Computed values

compound, space group, theory, remark, energy relative to the P-4m2 order [meV/atom]
In3GaSb4, I-42m, r2SCANh, doubtful: it includes the strain energy of another functional's geometry, -5.033
Cs3RbSe2, "Ibam, orthorhombic", DFT (LDA), doubtful: it includes the strain energy of another functional's geometry, -0.300
CsK3S2, "I-42d, tetragonal", PBE0, doubtful: it includes the strain energy of another functional's geometry, -3.953
AsIn4PSb2, "I-42m, tetragonal", DFT-HSE06, doubtful: it includes the strain energy of another functional's geometry, -7.257